At the hybrid DFT (HSE06) level, a calcium substitutional on titanium (Ca<sub>Ti</sub>) in trigonal TiSi<sub>2</sub> (titanium disilicide) (P3<sub>2</sub>12) (1 in every 9 substituted) shows a density of electronic states g(E) within roughly 0.4 eV on either side of the Fermi level of 0.358 states/eV per atom.

According to HISS, the trigonal ThCs2I6 (0001) surface (P-3m1, trigonal) (13.7 Å thick film) has an ionization energy of 6.89 eV.

According to DFT (LDA), a neutral Y vacancy in YCu2Ga2 (I4/mmm) (25-atom cell, from the pure elements) (remark: doubtful: it includes the strain energy of another functional's geometry) has an E<sub>f</sub> of 4.48 eV.

According to DFT (r2SCAN), rhombohedral NaF<sub>3</sub> (R-3m) has a CBM effective mass of 1.84 mₑ.

At the DFT (LDA) level, monoclinic Bi<sub>2</sub>Se<sub>3</sub>O<sub>10</sub> (C2/c) (remark: doubtful: it includes the strain energy of another functional's geometry) shows a formation energy from the elements of -1.19 eV per atom.

At the HSE12 level, a copper substitutional on palladium (Cu<sub>Pd</sub>) (site 2 of 2) in orthorhombic Na<sub>2</sub>Pd<sub>3</sub>O<sub>4</sub> (Immm) (1 in every 12 substituted) shows a calculated largest gap near E<sub>F</sub> of 2.526 eV, a calculated HOMO-LUMO gap of 2.526 eV, a net spin magnetic moment per cell of 1 μ_B and a maximum spin magnetic moment on a single atom of 0.739 μ_B.

At the DFT-PBEsol level, a thin (001)-oriented layer of Ba<sub>3</sub>Pd<sub>3</sub>Cu (slab thickness of about 15 Å, indexed in the ordered cell, Pd atoms nearest the surface replaced with Rh) shows a density of electronic states g(E) within roughly 0.2 eV on either side of the Fermi level of 0.590 states/eV per atom.

According to PBEsol+DMFT, orthorhombic MnNi<sub>5</sub>Ga<sub>2</sub> (Fmmm) has a largest persistent d-electron local moment in the paramagnet of 3.534 μ_B and a largest equal-time local magnetic moment of any d shell of 3.694 μ_B.